The 13 O atoms (those within 4 Å of the defect) at an O vacancy (charge +2; the missing O was bonded to 3 In and 1 Zn; nearest metals In at 2.3 Å, In at 2.5 Å, In at 2.6 Å, In at 2.8 Å and Zn at 2.9 Å) in amorphous In-Zn oxide (In:Zn = 2:1) was studied in r²SCAN (remark: not checked against measurements; a learned potential made the glass; includes a lasting rearrangement of the glass; without the cell's charged background, about 0.2 eV higher per unit of positive charge), where its average defect-induced change in the initial-state O 1s binding energy of the same atoms equals -0.16 eV. Within r²SCAN, the 12 non-hydroxyl O atoms (those within 4 Å of the defect) at interstitial H (charge +1; as a hydroxyl; nearest metals Ga at 2.4 Å, Ga at 2.4 Å, Ga at 3.0 Å, Ga at 3.1 Å and In at 3.4 Å) in indium gallium oxide (amorphous, 1 In per 2 Ga) (remark: not checked against measurements; a learned potential made the glass; without the cell's charged background, about 0.2 eV higher per unit of positive charge) is found to have an average defect-induced change in the initial-state O 1s binding energy of the same atoms of 0.16 eV. The 12 O atoms (those within 4 Å of the defect) at interstitial H (charge -1; as H on metal; nearest metals In at 1.8 Å, Zn at 2.1 Å, Ga at 2.7 Å, Zn at 3.1 Å and Ga at 3.5 Å) in amorphous In-Ga-Zn oxide (In:Ga:Zn = 3:2:1) was studied in r²SCAN (remark: not checked against measurements; a learned potential made the glass; usually not the lowest form at this charge; without the cell's charged background, about 0.2 eV higher per unit of positive charge), where its average defect-induced change in the initial-state O 1s binding energy of the same atoms equals -0.18 eV. Within r²SCAN, the 18 O atoms (those within 4 Å of the defect) at an O vacancy with one H 3.8 Å away (charge -1; as H on metal; the missing O was bonded to 2 Ga and 1 Zn; the metals nearest to the vacant site are Zn at 1.7 Å, Ga at 1.8 Å, Zn at 2.1 Å, Zn at 2.4 Å and Zn at 2.8 Å) in gallium zinc oxide (amorphous, 1 Ga per 2 Zn) (remark: not checked against measurements; a learned potential made the glass; metals trap two of the electrons, and in HSE06 such forms are almost never as stable as charge +1; without the cell's charged background, about 0.2 eV higher per unit of positive charge) is found to have an average defect-induced change in the initial-state O 1s binding energy of the same atoms of -0.06 eV. The 12 O atoms (those within 4 Å of the defect) at an O vacancy (charge 0; the missing O was bonded to 1 Ga and 2 Zn; nearest metals Ga at 1.5 Å, Zn at 1.7 Å, Zn at 2.2 Å, Zn at 3.1 Å and Zn at 3.2 Å) in amorphous indium gallium zinc oxide with an atomic ratio of In:Ga:Zn = 1:1:4 was studied in r²SCAN (remark: not checked against measurements; a learned potential made the glass), where its average defect-induced change in the initial-state O 1s binding energy of the same atoms equals 0.00 eV. Within r²SCAN, the 9 non-hydroxyl O atoms (those within 4 Å of the defect) at interstitial H (charge -1; as a hydroxyl; nearest metals Zn at 2.4 Å, Zn at 2.5 Å, Zn at 2.6 Å, Zn at 2.8 Å and In at 3.3 Å) in indium zinc oxide (amorphous, 1 In per 1 Zn) (remark: not checked against measurements; a learned potential made the glass; it may ionize in a larger cell; metals trap two of the electrons, and in HSE06 such forms are almost never as stable as charge +1; without the cell's charged background, about 0.2 eV higher per unit of positive charge) is found to have an average defect-induced change in the initial-state O 1s binding energy of the same atoms of -0.03 eV. The 14 non-hydroxyl O atoms (those within 4 Å of the defect) at interstitial H (charge +1; as a hydroxyl; nearest metals Ga at 2.4 Å, Ga at 2.5 Å, Ga at 2.6 Å, Ga at 3.0 Å and Ga at 3.4 Å) in amorphous In-Ga oxide (In:Ga = 1:5) was studied in r²SCAN (remark: not checked against measurements; a learned potential made the glass; without the cell's charged background, about 0.2 eV higher per unit of positive charge), where its average defect-induced change in the initial-state O 1s binding energy of the same atoms equals 0.06 eV. The model's 2 O atoms bonded to two Al, one In and one Zn in the amorphous Al2O3 in a stack of amorphous Al2O3 on amorphous In3GaZn2O8 was studied in PBEsol on HSE06 geometries (remark: atoms' shifts narrowly missed their lab check; one small model of the interface), where its average initial-state binding-energy shift ΔEB of the O 1s level from its mean in the interior of the amorphous Al₂O₃ equals 0.77 eV, its lowest initial-state contribution to the oxygen 1s chemical shift from the mean peak position inside the amorphous Al₂O₃ equals 0.68 eV and its maximum initial-state O 1s core-level shift relative to the mean line inside the amorphous Al₂O₃ equals 0.87 eV. Within r²SCAN, the 18 non-hydroxyl O atoms (those within 4 Å of the defect) at an O vacancy holding two H (charge +2; as one H on metal and a hydroxyl; the missing O was bonded to 3 In; nearest metals In at 1.9 Å, In at 2.2 Å, In at 2.7 Å, In at 3.1 Å and In at 3.3 Å) in amorphous In-Zn oxide (In:Zn = 5:1) (remark: not checked against measurements; a learned potential made the glass; without the cell's charged background, about 0.2 eV higher per unit of positive charge) is found to have an average defect-induced change in the initial-state O 1s binding energy of the same atoms of 0.17 eV. Within r²SCAN, the 12 O atoms (those within 4 Å of the defect) at an O vacancy holding one H (charge +1; as H on metal; the missing O was bonded to 2 In, 1 Ga and 1 Zn; nearest metals Ga at 1.9 Å, In at 2.3 Å, Zn at 2.5 Å, In at 2.7 Å and In at 3.9 Å) in amorphous indium gallium zinc oxide with an atomic ratio of In:Ga:Zn = 4:1:1 (remark: not checked against measurements; a learned potential made the glass; without the cell's charged background, about 0.2 eV higher per unit of positive charge) is found to have an average defect-induced change in the initial-state O 1s binding energy of the same atoms of 0.17 eV. The 11 O atoms (those within 4 Å of the defect) at an O vacancy holding one H (charge -1; as H on metal; the missing O was bonded to 2 Ga and 1 Zn; nearest metals Ga at 1.7 Å, Ga at 2.0 Å, Zn at 2.2 Å, Ga at 3.6 Å and Ga at 3.6 Å) in amorphous Ga-Zn oxide (Ga:Zn = 1:1) was studied in r²SCAN (remark: not checked against measurements; a learned potential made the glass; metals trap two of the electrons; without the cell's charged background, about 0.2 eV higher per unit of positive charge), where its average defect-induced change in the initial-state O 1s binding energy of the same atoms equals -0.13 eV. Within r²SCAN, the 12 O atoms (those within 4 Å of the defect) at an O vacancy holding one H (charge +1; as H on metal; the missing O was bonded to 2 In and 2 Zn; nearest metals In at 1.8 Å, In at 2.1 Å, Zn at 2.4 Å, Zn at 2.7 Å and Zn at 2.9 Å) in amorphous indium gallium zinc oxide with an atomic ratio of In:Ga:Zn = 5:1:6 (remark: not checked against measurements; a learned potential made the glass; includes a lasting rearrangement of the glass; without the cell's charged background, about 0.2 eV higher per unit of positive charge) is found to have an average defect-induced change in the initial-state O 1s binding energy of the same atoms of 0.12 eV. Within r²SCAN, the 12 O atoms (those within 4 Å of the defect) at an O vacancy (charge 0; the missing O was bonded to 4 In; nearest metals In at 2.0 Å, In at 2.1 Å, In at 2.2 Å, In at 2.6 Å and Ga at 3.5 Å) in amorphous indium gallium zinc oxide with an atomic ratio of In:Ga:Zn = 3:1:2 (remark: not checked against measurements; a learned potential made the glass; includes a lasting rearrangement of the glass) is found to have an average defect-induced change in the initial-state O 1s binding energy of the same atoms of 0.17 eV. The 12 O atoms (those within 4 Å of the defect) at interstitial H (charge -1; as H on metal; nearest metals Ga at 1.5 Å, Ga at 2.6 Å, Ga at 2.8 Å, Ga at 3.1 Å and Zn at 3.1 Å) in amorphous Ga-Zn oxide (Ga:Zn = 2:1) was studied in r²SCAN (remark: not checked against measurements; a learned potential made the glass; usually not the lowest form at this charge; includes a lasting rearrangement of the glass; without the cell's charged background, about 0.2 eV higher per unit of positive charge), where its average defect-induced change in the initial-state O 1s binding energy of the same atoms equals -0.11 eV. The 13 O atoms (those within 4 Å of the defect) at an O vacancy holding one H (charge -1; as H on metal; the missing O was bonded to 1 In and 3 Zn; nearest metals Zn at 2.0 Å, Zn at 2.2 Å, In at 2.2 Å, Zn at 2.4 Å and Zn at 3.2 Å) in amorphous indium gallium zinc oxide with an atomic ratio of In:Ga:Zn = 2:1:3 was studied in r²SCAN (remark: not checked against measurements; a learned potential made the glass; it may ionize in a larger cell; metals trap two of the electrons, and in HSE06 such forms are almost never as stable as charge +1; without the cell's charged background, about 0.2 eV higher per unit of positive charge), where its average defect-induced change in the initial-state O 1s binding energy of the same atoms equals 0.12 eV. The 16 O atoms (those within 4 Å of the defect) at an O vacancy with one H 2.9 Å away (charge -1; as H on metal; the missing O was bonded to 1 Ga and 3 Zn; the metals nearest to the vacant site are Zn at 1.7 Å, Ga at 1.7 Å, Zn at 1.7 Å, Zn at 2.6 Å and Zn at 2.9 Å) in amorphous indium gallium zinc oxide with an atomic ratio of In:Ga:Zn = 1:3:6 was studied in r²SCAN (remark: not checked against measurements; a learned potential made the glass; metals trap two of the electrons, and in HSE06 such forms are almost never as stable as charge +1; without the cell's charged background, about 0.2 eV higher per unit of positive charge), where its average defect-induced change in the initial-state O 1s binding energy of the same atoms equals -0.15 eV. The 16 O atoms (those within 4 Å of the defect) at an O vacancy holding one H (charge -1; as H on metal; the missing O was bonded to 2 In and 2 Zn; nearest metals In at 1.6 Å, In at 2.0 Å, Zn at 2.1 Å, Zn at 3.2 Å and Zn at 3.5 Å) in amorphous indium gallium zinc oxide with an atomic ratio of In:Ga:Zn = 5:1:3 was studied in r²SCAN (remark: not checked against measurements; a learned potential made the glass; metals trap two of the electrons, and in HSE06 such forms are almost never as stable as charge +1; without the cell's charged background, about 0.2 eV higher per unit of positive charge), where its average defect-induced change in the initial-state O 1s binding energy of the same atoms equals 0.07 eV. Within r²SCAN, the 108 O atoms in indium gallium oxide (amorphous, 1 In per 1 Ga) (sample 6, generated by quenching, no defect introduced) (remark: not checked against measurements; a learned potential made the glass) is found to have an average initial-state O 1s binding energy shift of the 4 atoms coordinated by 3 Ga, relative to the average over all O atoms of -0.17 eV, an initial-state O 1s core-electron binding energy (CEBE) relative to the mean of all O atoms, averaged across the 27 with bonds to 2 In and 1 Ga of -0.11 eV, an initial-state O 1s core-electron binding energy (CEBE) relative to the mean of all O atoms, averaged across the 16 with bonds to 2 In and 2 Ga of 0.28 eV, an average initial-state O 1s binding energy shift of the 8 atoms coordinated by 3 In, relative to the average over all O atoms of -0.25 eV, an initial-state O 1s core-electron binding energy (CEBE) relative to the mean of all O atoms, averaged across the 12 with bonds to 3 In and 1 Ga of 0.23 eV and an initial-state O 1s core-electron binding energy (CEBE) relative to the mean of all O atoms, averaged across the 35 with bonds to 1 In and 2 Ga of -0.04 eV. The 12 non-hydroxyl O atoms (those within 4 Å of the defect) at interstitial H (charge -1; as a hydroxyl; nearest metals Zn at 2.5 Å, Zn at 2.5 Å, Zn at 2.8 Å, Zn at 2.9 Å and Ga at 3.0 Å) in gallium zinc oxide (amorphous, 1 Ga per 5 Zn) was studied in r²SCAN (remark: not checked against measurements; a learned potential made the glass; metals trap two of the electrons, and in HSE06 such forms are almost never as stable as charge +1; includes a lasting rearrangement of the glass; without the cell's charged background, about 0.2 eV higher per unit of positive charge), where its average defect-induced change in the initial-state O 1s binding energy of the same atoms equals 0.14 eV. Within r²SCAN, the 14 O atoms (those within 4 Å of the defect) at an O vacancy holding one H (charge -1; as H on metal; the missing O was bonded to 3 In; nearest metals In at 1.7 Å, In at 1.7 Å, In at 2.2 Å, Zn at 3.1 Å and Zn at 3.3 Å) in low-density amorphous InGaZnO₄ (4.75 g/cm³) (remark: not checked against measurements; a learned potential made the glass; it may ionize in a larger cell; metals trap two of the electrons, and in HSE06 such forms are almost never as stable as charge +1; without the cell's charged background, about 0.2 eV higher per unit of positive charge) is found to have an average defect-induced change in the initial-state O 1s binding energy of the same atoms of -0.07 eV. The 12 O atoms (those within 4 Å of the defect) at interstitial H (charge -1; as H on metal; nearest metals Ga at 1.5 Å, Zn at 2.0 Å, Ga at 3.0 Å, Ga at 3.3 Å and Ga at 3.3 Å) in gallium zinc oxide (amorphous, 5 Ga per 1 Zn) was studied in r²SCAN (remark: not checked against measurements; a learned potential made the glass; usually not the lowest form at this charge; includes a lasting rearrangement of the glass; without the cell's charged background, about 0.2 eV higher per unit of positive charge), where its average defect-induced change in the initial-state O 1s binding energy of the same atoms equals -0.04 eV. Within r²SCAN, the 14 non-hydroxyl O atoms (those within 4 Å of the defect) at two interstitial H from a split H2 (charge 0; as one H on metal and a hydroxyl; the metals nearest to either H are Zn at 1.6 Å, Zn at 2.4 Å, Zn at 2.5 Å, In at 2.6 Å and In at 2.7 Å) in indium zinc oxide (amorphous, 1 In per 5 Zn) (remark: not checked against measurements; a learned potential made the glass; includes a lasting rearrangement of the glass) is found to have an average defect-induced change in the initial-state O 1s binding energy of the same atoms of 0.02 eV. Within r²SCAN, the 12 O atoms (those within 4 Å of the defect) at an O vacancy (charge 0; the missing O was bonded to 2 In and 1 Zn; nearest metals In at 1.9 Å, Zn at 2.3 Å, Zn at 2.6 Å, In at 2.7 Å and Zn at 3.2 Å) in amorphous indium gallium zinc oxide with an atomic ratio of In:Ga:Zn = 2:1:2 (remark: not checked against measurements; a learned potential made the glass; it may ionize in a larger cell) is found to have an average defect-induced change in the initial-state O 1s binding energy of the same atoms of -0.15 eV. The 12 non-hydroxyl O atoms (those within 4 Å of the defect) at interstitial H (charge +1; as a hydroxyl; nearest metals In at 2.6 Å, In at 2.7 Å, In at 2.8 Å, In at 2.9 Å and Ga at 3.1 Å) in amorphous In-Ga-Zn oxide (In:Ga:Zn = 4:2:3) was studied in r²SCAN (remark: not checked against measurements; a learned potential made the glass; without the cell's charged background, about 0.2 eV higher per unit of positive charge), where its average defect-induced change in the initial-state O 1s binding energy of the same atoms equals 0.12 eV. Within r²SCAN, the 10 non-hydroxyl O atoms (those within 4 Å of the defect) at interstitial H (charge -1; as a hydroxyl; nearest metals Ga at 2.3 Å, In at 2.4 Å, Ga at 2.6 Å, In at 2.6 Å and In at 3.4 Å) in amorphous In-Ga oxide (In:Ga = 3:1) (remark: not checked against measurements; a learned potential made the glass; it may ionize in a larger cell; metals trap two of the electrons, and in HSE06 such forms are almost never as stable as charge +1; without the cell's charged background, about 0.2 eV higher per unit of positive charge) is found to have an average defect-induced change in the initial-state O 1s binding energy of the same atoms of -0.02 eV. The 13 non-hydroxyl O atoms (those within 4 Å of the defect) at interstitial H (charge -1; as a hydroxyl; nearest metals Ga at 2.4 Å, In at 2.5 Å, Ga at 2.7 Å, Zn at 2.7 Å and In at 2.7 Å) in amorphous indium gallium zinc oxide with an atomic ratio of In:Ga:Zn = 2:1:1 was studied in r²SCAN (remark: not checked against measurements; a learned potential made the glass; metals trap two of the electrons, and in HSE06 such forms are almost never as stable as charge +1; includes a lasting rearrangement of the glass; without the cell's charged background, about 0.2 eV higher per unit of positive charge), where its average defect-induced change in the initial-state O 1s binding energy of the same atoms equals -0.05 eV. Within r²SCAN, the 12 O atoms (those within 4 Å of the defect) at an O vacancy holding one H (charge -1; as H on metal; the missing O was bonded to 1 In, 1 Ga and 2 Zn; nearest metals In at 2.0 Å, Zn at 2.0 Å, Zn at 2.1 Å, Ga at 2.2 Å and Zn at 3.4 Å) in amorphous indium gallium zinc oxide with an atomic ratio of In:Ga:Zn = 1:1:2 (remark: not checked against measurements; a learned potential made the glass; metals trap two of the electrons, and in HSE06 such forms are almost never as stable as charge +1; without the cell's charged background, about 0.2 eV higher per unit of positive charge) is found to have an average defect-induced change in the initial-state O 1s binding energy of the same atoms of -0.15 eV. Within r²SCAN, the 12 O atoms (those within 4 Å of the defect) at interstitial H (charge -1; as H on metal; nearest metals In at 1.9 Å, In at 2.2 Å, Ga at 2.9 Å, Zn at 2.9 Å and In at 3.1 Å) in amorphous indium gallium zinc oxide with an atomic ratio of In:Ga:Zn = 10:1:1 (remark: not checked against measurements; a learned potential made the glass; usually not the lowest form at this charge; without the cell's charged background, about 0.2 eV higher per unit of positive charge) is found to have an average defect-induced change in the initial-state O 1s binding energy of the same atoms of 0.05 eV. The 14 non-hydroxyl O atoms (those within 4 Å of the defect) at two interstitial H from a split H2 (charge 0; as one H on metal and a hydroxyl; the metals nearest to either H are In at 1.8 Å, Ga at 2.6 Å, In at 2.7 Å, In at 2.7 Å and In at 2.8 Å) in indium gallium oxide (amorphous, 2 In per 1 Ga) was studied in r²SCAN (remark: not checked against measurements; a learned potential made the glass), where its average defect-induced change in the initial-state O 1s binding energy of the same atoms equals 0.05 eV.